First-principles data

scandium gallium aluminum nitride (Sc₃GaAl₂N₆) (P3m1), phosphorus-for-nitrogen substitution (P_N) (site 6 of 6), 1 of 18 replaced by PBE0 → calculated widest gap near the Fermi level 4.309 eV, calculated gap between filled and empty levels 4.309 eV